Calculated properties

With GGA-PBEsol, we obtain for PbSn₂SiO₈ in Cmm2 a harmonic average of the effective mass of holes over crystal directions of 1.603 mₑ, a modulus of rigidity (Hill average) of 88.78 GPa, a polycrystalline Young's modulus (Hill) of 231.2 GPa, a ν_VRH of 0.302 and an aggregate compressional wave velocity V_P of 6.561 km s⁻¹. With LDA+SOC, we obtain for Au₂ZnCaBa in I4̄m2 a DOS near E_F (about ±0.2 eV) of 0.595 states/eV per atom. With HSE12s, we obtain for Bi₂Eu₃ in P3̄m1 a max. atomic spin moment m_s of 7.033 μ_B. With HSE, we obtain for TiZrMgO₅ in Cmc2₁ a calculated E_g of 5.07 eV.